First-principles data

Q: What does PBE give for a neutral N vacancy in TaNbN2 (P-6m2) (36-atom cell, from the pure elements)?
A: The E_f is 4.50 eV.

Q: What does PBE give for a neutral Cs vacancy in Cs2SbCl6 (I41/amd) (36-atom cell, from the pure elements) (remark: doubtful: it includes the strain energy of another functional's geometry)?
A: The E_f is 3.85 eV.

Task: estimate the LDA result for Si_Pb⁰ in PbSiO3 (lead(II) metasilicate) (Pm-3m, cubic) (40 atoms per supercell, pure elements as reference) (remark: doubtful: it includes the strain energy of another functional's geometry).
Answer: E_f 1.65 eV

Q: What does PBE give for Sc_Al⁰ (site 2 of 2) in Al2InN4Sc (P3m1, trigonal) (32 atoms per supercell, pure elements as reference) (remark: doubtful: it includes the strain energy of another functional's geometry)?
A: The E_f is -0.78 eV.

Q: What does r2SCAN+rVV10 give for a neutral Si vacancy (site 7 of 9) in GeSi3 (P3m1) (48-atom cell, Si-rich) (remark: doubtful: it includes the strain energy of another functional's geometry)?
A: The E_f is 3.41 eV.

Q: What does PBE give for V_As⁰ in AsCl2CsSr2 (P-6m2, hexagonal) (24 atoms per supercell, pure elements as reference) (remark: doubtful: it includes the strain energy of another functional's geometry)?
A: The E_f is 3.91 eV.

Q: What does LDA give for a neutral O vacancy (site 3 of 4) in Mg2ZnO3 (P-3m1) (48-atom cell, from the pure elements)?
A: The E_f is 7.53 eV.

Task: estimate the PET-OMat-S+D3(BJ) (machine-learned potential) result for Nb_Pb⁰ in AlNbO6Pb2 (Pm, monoclinic) (30 atoms per supercell, pure elements as reference).
Answer: E_f 1.01 eV

Task: estimate the PBE result for V_S⁰ (next to 3 Cu and 1 Ga) in CuGaS2 (copper gallium disulfide) (P3m1, trigonal) (-4.5% biaxial (0001) strain, 36-atom supercell, elemental reference states) (remark: doubtful).
Answer: E_f 0.59 eV

Task: estimate the rVV10 result for a neutral Mo-on-W antisite (site 1 of 2) in W2Mo2S3Se5 (P3m1) (36-atom cell, from the pure elements).
Answer: E_f -0.33 eV

Task: estimate the PBEsol result for V_Ti⁰ (site 2 of 2) in C3Mo2Ti2 (R3m, rhombohedral) (28 atoms per supercell, pure elements as reference).
Answer: E_f 3.86 eV

Task: estimate the PBE result for V_Si⁰ (site 3 of 8) in C3GeSi8 (P3m1, trigonal) (36 atoms per supercell, pure elements as reference) (remark: doubtful: it includes the strain energy of another functional's geometry).
Answer: E_f -0.77 eV

Task: estimate the PET-MAD-S 1.6 (machine-learned potential) result for Cu_i⁰ in lautite (AsCuS) (24 atoms per supercell, pure elements as reference).
Answer: E_f 1.42 eV

Q: What does PET-MAD-S 1.6+D3(BJ) (machine-learned potential) give for Se_S⁰ (site 1 of 3) in ordered GaSe0.25S0.75 (P3m1, trigonal) (32 atoms per supercell, pure elements as reference)?
A: The E_f is 0.32 eV.

Task: estimate the r²SCAN result for a neutral H interstitial in Al3In (R-3m) (under -1.5% of biaxial strain in the (111) plane, 36-atom cell, In-rich) (remark: doubtful: it includes the strain energy of another functional's geometry).
Answer: E_f 0.60 eV

Task: estimate the PBE+D3(BJ) result for V_N⁰ (site 1 of 8) in ordered Ge0.5Si2.5N4 (Pm, monoclinic) (28 atoms per supercell, pure elements as reference) (remark: doubtful: it includes the strain energy of another functional's geometry).
Answer: E_f 4.41 eV

Q: What does r²SCAN give for In_Sc⁰ in AlInN3Sc (P3m1, trigonal) (24 atoms per supercell, pure elements as reference)?
A: The E_f is 4.77 eV.

Q: What does r2SCAN+D4 give for a neutral Bi vacancy (site 6 of 6) in Bi3TeSe2 (P3m1) (36-atom cell, from the pure elements) (remark: doubtful: it includes the strain energy of another functional's geometry)?
A: The E_f is 2.46 eV.

Q: What does PBEsol give for V_C⁰ in CSi5 (I-4m2, tetragonal) (supercell size: 30 atoms, chemical potential limit: Si-rich)?
A: The E_f is 1.84 eV.

Q: What does PBEsol give for V_In⁰ in GeIn2O7Si (Cm, monoclinic) (33 atoms per supercell, pure elements as reference)?
A: The E_f is 9.57 eV.

Q: What does PBEsol give for V_Ti⁰ in MnO6Sr2Ti (Fm-3m, cubic) (40 atoms per supercell, pure elements as reference) (remark: not the ground state)?
A: The E_f is 12.25 eV.

Q: What does AM05 give for a neutral Cr vacancy in TaMo2CrN4 (P-6m2) (32-atom cell, from the pure elements) (remark: doubtful: it includes the strain energy of another functional's geometry)?
A: The E_f is 2.19 eV.

Q: What does PBEsol give for V_Si⁰ in chalcopyrite magnesium silicon nitride (32 atoms per supercell, pure elements as reference)?
A: The E_f is 11.77 eV.

Q: What does PBE give for S_Sb⁰ in CoSbS (cobalt sulfoantimonide) (P213, cubic) (24 atoms per supercell, pure elements as reference) (remark: doubtful: it includes the strain energy of another functional's geometry)?
A: The E_f is 0.27 eV.